2H-silicon carbide (P6₃mc) (hexagonal wurtzite as starting point) was studied in SCAN (remark: doubtful: it includes the strain energy of another functional's geometry), where its relative total energy (R3m phase taken as zero) equals -723.4 meV per atom.